Simulation summary

Crystal & Symmetry & System & Method & Remark & Surface energy per unit area [J/m²] \\
\hline
fluorite-type CoSi2 & Fm-3m & (111) surface, 12.3 Å film & GGA-PBE & doubtful: it includes the strain energy of another functional's geometry & 1.59 \\